Computed values

r²SCAN+rVV10 predicts that a free-standing (110) film of 6 cation layers cut from tetragonal (P42/nmc) Hf0.5Zr0.5O2 (indexed on a 3.6 × 3.6 × 5.2 Å cell, Hf and Zr in alternate planes, with 1 × (O replaced by 2 Cl) on each face per 26 Å² cell) (remark: not checked against measurements; the film left that phase as it relaxed, and what it became depends on the search) has an average metal–oxygen bond distance for O bonded to 3 cations on the side with the lower vacuum level of 2.08 angstrom, a mean Bader charge on O atoms coordinated by 3 cations on the lower-vacuum-level face of -1.30 e, an average metal–oxygen bond distance for O bonded to 4 cations on the side with the lower vacuum level of 2.24 angstrom and a mean Bader charge on O atoms coordinated by 4 cations on the lower-vacuum-level face of -1.37 e.